Simulation summary

ordered MnIn<sub>0.25</sub>Al<sub>0.75</sub> (space group P4/mmm, no. 123) / r2SCAN / E<sub>f</sub> -0.23 eV per atom